Simulation summary

r2SCAN+rVV10 gives monoclinic BiSe4Te (P2/m) a heat of formation of -0.09 eV per atom.

r2SCAN+rVV10 gives cubic B2N4Sr3 (Pm-3m) a net magnetization of 0.00 Bohr magnetons per atom.

PBEsol gives hexagonal intermetallic HoPtIn (P-62m) a compression modulus of 115 GPa.

HSE06 predicts that monoclinic cadmium zinc oxide (CdZn2O3) (Cc) has a heat of formation of -1.34 eV per atom.